Calculated properties

RbAsF6 (rubidium hexafluoroarsenate) in R-3, #148; r2SCAN meta-GGA; V/N: 15.0 Å³/atom
SrNiAuP in P4/nmm, #129; r2SCAN meta-GGA; Sr 4d PDOS at EF (states/eV/Sr atom): 0.32; Ni 3d PDOS at EF (states/eV/Ni atom): 0.80; Au 5d PDOS at EF (states/eV/Au atom): 0.043; P 3p PDOS at EF (states/eV/P atom): 0.48
FeSn2 (iron distannide) in Fddd, #70; r2SCAN meta-GGA; logarithmic volume derivative of the magnetic moment: 0.89; bulk modulus (K): 76.5 GPa
SrCaSiO4 (calcium strontium orthosilicate) in P21/m, #11; r2SCAN meta-GGA; C46: -9.3 GPa
YScMgZn in P4mm, #99; r2SCAN meta-GGA; rigidity modulus: 32.2 GPa; E-modulus: 81.3 GPa; Poisson's ratio (μ): 0.26; ρ_calc: 4.04 g/cm3; bulk modulus (K): 56.5 GPa; universal anisotropy index A^U: 2.0
Pd9AgSb2 in P4/mmm, #123; r2SCAN meta-GGA; Drude plasma energy ħΩ_p: 2.85 eV; Fermi velocity vF (rms): 3.12 ×10⁵ m/s; λ × ρ0: 22.1 ×10⁻¹⁶ Ω m²; smallest principal plasma frequency: 2.58 eV; maximum plasma energy ħω_p: 2.97 eV; best-axis ρλ: 21.5 ×10⁻¹⁶ Ω m²
Tl2NiCo3F12 in C2/m, #12; HSE06 hybrid DFT; calculated direct band gap: 2.38 eV; calculated band gap in the presence of spin-orbit coupling: 1.64 eV
Al2AmTe4 in P4/nbm, #125; r2SCAN+rVV10; site-resolved magnetic moment (Am): 6.78 Bohr magnetons
TiP2O7 in P21; r2SCAN meta-GGA; electron occupation of the 3d subshell per titanium atom: 1.9; occupied Ti 3d band center relative to the valence band maximum: -3.80 eV; electron occupation of the 3p subshell per phosphorus atom: 1.0; occupied P 3p band center relative to the valence band maximum: -5.26 eV; electron occupation of the 2p subshell per oxygen atom: 5.0; occupied O 2p band center relative to the valence band maximum: -2.85 eV
Ba3Mn2TiO9 in P63/mmc, #194; r2SCAN+U; net magnetic moment μ: 0.00 Bohr magnetons per atom
AlS (aluminum monosulfide) in Imm2, #44; r2SCAN meta-GGA; energy separation between the two highest valence bands: 1.23 eV
ZrFeAl4 in Pmma; r2SCAN meta-GGA; V/N: 15.8 Å³/atom
La2O2(SO4) (lanthanum oxysulfate) in I-42m, #121; r2SCAN meta-GGA; E_hull: 81 meV per atom; cohesive energy per atom: 5.97 eV per atom; ρ_calc: 5.04 g/cm3; vs experiment: La2O2(SO4) (C2/c): density 5.56 g/cm³ (directly measured, not X-ray density)
Ni4Pt in I4/m, #87; r2SCAN meta-GGA; C16: -33.2 GPa
Ca2NiIr in R3m, #160; r2SCAN+rVV10; V/N: 26.5 Å³/atom
Cs2EuCl4 in I4/mmm, #139; r2SCAN+rVV10; V/N: 37.8 Å³/atom
NbMo3 in P4/mmm, #123; r2SCAN meta-GGA; V/N: 16.1 Å³/atom
Y4Bi2N in I4/mmm, #139; r2SCAN+rVV10; Y 4d PDOS at EF (states/eV/Y atom): 1.09; Bi 6s PDOS at EF (states/eV/Bi atom): 0.012; Bi 6p PDOS at EF (states/eV/Bi atom): 0.11; N 2p PDOS at EF (states/eV/N atom): 0.087
ScNi3Si2 in P6/mmm, #191; r2SCAN meta-GGA; CIELAB lightness: 71; CIELAB red-green coordinate a*: 1; colour coordinate b*: 0.00; CIELAB chroma: 1
Hf3RuAl3Ge2 in P-62m, #189; r2SCAN meta-GGA; position of the reflectivity dip: 490 nm; dip reflectivity R_dip: 45 %
Sr3Al2SbO9 in P-3m1, #164, 121Sb Mössbauer resonance; r2SCAN meta-GGA; Sb Mössbauer isomer shift with respect to InSb: 9.22 mm/s; nuclear quadrupole coupling constant of antimony: 0.27 mm/s; electric field gradient Vzz at Sb: -0.62 ×10²¹ V/m²; electric field gradient asymmetry η at the antimony nucleus: 0.00
Sn2P2O7 in C2/c; r2SCAN+rVV10; in-plane effective electron mass m*e,∥: 2.0 m_e; electron DOS mass mde: 6.3 m_e; effective DOS Nc (T = 300 K): 4e+20 cm⁻³; energy separation between the two lowest conduction bands: 0.00 eV; mh: 0.75 m_e; hole mass mh along the layers: 0.58 m_e
Nb6W5Fe in Immm; r2SCAN meta-GGA; average Nb Bader charge: 0.70 e; average W Bader charge: -0.73 e; average Fe Bader charge: -0.52 e
RaLa2MnS5 in I4/mcm, #140; r2SCAN meta-GGA; Néel temperature: 65 K; T_MFA: 90 K; Curie–Weiss temperature: -88 K; energy width of the spin-wave spectrum: 9.5 meV; largest spin-wave velocity: 7.1 km s⁻¹; minimum magnon velocity v_min: 4.2 km s⁻¹